DFT results

Sc₆SiS₄ [C2/m] was studied in r²SCAN, where its total magnetic moment per atom equals 0.00 Bohr magnetons per atom.
Within r²SCAN+U, Mn₂₃SnF₄₈ [P1] is found to have a total magnetic moment per atom of 0.07 Bohr magnetons per atom.
Within r²SCAN+rVV10, grumiplucite (Bi₂HgS₄) is found to have a total magnetic moment per atom of 0.00 Bohr magnetons per atom.
Ca₃ScGaSi₃O₁₂ [Ia3̄] was studied in r²SCAN+U, where its total magnetic moment per atom equals 0.00 Bohr magnetons per atom.
Within r²SCAN, Na3GaS3 [P21/c] is found to have a total magnetic moment per atom of 0.00 Bohr magnetons per atom.
Within r²SCAN, ThNiBN [P4/nmm] is found to have a total magnetic moment per atom of 0.00 Bohr magnetons per atom.
Within HSEsol, MgNb2O6 [Pbcn] is found to have a total magnetic moment per atom of 0.00 Bohr magnetons per atom.
AgInSnS₄ [Imma] was studied in r²SCAN+rVV10, where its total magnetic moment per atom equals 0.00 Bohr magnetons per atom.
ordered Hf₀.₂₅Zr₀.₇₅N [R3̄m] was studied in r²SCAN, where its total magnetic moment per atom equals 0.00 Bohr magnetons per atom.
V4GaSnC2 [Pmmn] was studied in r²SCAN, where its total magnetic moment per atom equals 0.00 Bohr magnetons per atom.
Ta₄MoFe [P4/mmm] was studied in r²SCAN, where its total magnetic moment per atom equals 0.00 Bohr magnetons per atom.
Within GGA-PBEsol, Pt3Ge2 [Cmcm] is found to have a total magnetic moment per atom of 0.00 Bohr magnetons per atom.